Simulation summary

Sn₄PtNiFe₂V₄ (No. 82) by DFT (LDA) (remark: doubtful) => mean electron effective mass 0.47 m_e
elemental sulfur (S) (No. 154) by PBEsol+D3(BJ) => mean electron effective mass 0.83 m_e
C₄H₅F₂NO₂ (No. 14), at 1.5 GPa by rVV10 => mean electron effective mass 3.44 m_e
PtSrCl₆ (No. 166) by PBEsol+SOC (remark: doubtful) => mean electron effective mass 0.46 m_e
Li3AgAl4O8 (R-3m) by DFT-r2SCAN => mean electron effective mass 0.69 m_e
C12H6Te6 (C2/c) by optB86b-vdW (remark: doubtful) => mean electron effective mass 2.17 m_e
Cu3P (Pm-3m) by HISS => mean electron effective mass 0.29 m_e
C₁₆H₆Cl₂N₄ (No. 14), at 6 GPa by r2SCAN+D4 => mean electron effective mass 1.55 m_e
Sn₂PbSrK₂O₇ (No. 143) by vdW-DF3-opt1 => mean electron effective mass 0.82 m_e
Co₅V₄Sb₅ (No. 82) by DFT-PBEsol => mean electron effective mass 1.07 m_e
C₂H₉N₄Te₄P (No. 9) by HSE06+D3(BJ) (remark: doubtful) => mean electron effective mass 1.01 m_e
Be₄CdS₃Te₂ (No. 44) by DFT-r2SCAN => mean electron effective mass 0.62 m_e
Pb₂AgLiS₃ (No. 8) by WC => mean electron effective mass 0.24 m_e
elemental nitrogen (N) (No. 194), +1% biaxial strain in the (0001) plane by rev-vdW-DF2 => mean electron effective mass 1.85 m_e
HfZr₃O₈ (No. 25) by rev-vdW-DF2 => mean electron effective mass 0.82 m_e
Sn₄CdZnSr₄O₂S₁₂ (No. 81) by DFT-HSE06 => mean electron effective mass 0.26 m_e
bismuthyl iodide (BiOI), isolated sheet, +0.75% biaxial strain in its plane by DFT (LDA) => mean electron effective mass 0.17 m_e
Mo₃WSe₈ (No. 187), -1% biaxial strain in the (0001) plane by MGGAC => mean electron effective mass 0.57 m_e
C₃H₆N₁₀O₃ (No. 1), at 6 GPa by rVV10 (remark: doubtful) => mean electron effective mass 4.63 m_e
Ba4SnBr10 (I4/m) by DFT-PBEsol => mean electron effective mass 1.24 m_e
MgSnP2O8 (C2/m), +1% biaxial strain in the (010) plane, other dimensions held by DFT-r2SCAN => mean electron effective mass 0.57 m_e
Zn₂Cd₃MgSe₆ (No. 8), -1% biaxial strain in the (001) plane by DFT-PBEsol => mean electron effective mass 0.09 m_e
dialuminium titanium pentaoxide (Al₂TiO₅) (No. 58) by DFT-r2SCAN => mean electron effective mass 2.22 m_e
VCu₂NaSe₄ (No. 111) by DFT-PBEsol (remark: doubtful) => mean electron effective mass 2.47 m_e
C₂H₆Hg₂O₆S₂ (No. 15), at 6 GPa by rVV10 => mean electron effective mass 0.69 m_e
Mg₇CdS₆Se₂ (No. 156) by DFT-r2SCAN => mean electron effective mass 0.33 m_e
orthorhombic caesium lead bromide, -1% biaxial strain in the (010) plane by DFT-PBEsol => mean electron effective mass 0.66 m_e
Na2BiFeO4 (P2/m), on the lattice of Na2TlFeO4 by DFT-PBEsol (remark: doubtful) => mean electron effective mass 2.90 m_e
Be3N2 (P63/mmc), -1.5% biaxial strain in the (0001) plane by DFT-PBEsol => mean electron effective mass 0.34 m_e
AlGaY₄N₆ (No. 12) by DFT-PBEsol => mean electron effective mass 0.31 m_e
beta-CuCNS (No. 186), -1.5% uniaxial strain along [11-20] by DFT-r2SCAN => mean electron effective mass 0.76 m_e
Li2MgSiS2Te2 (C2) by DFT-HSE06 => mean electron effective mass 0.50 m_e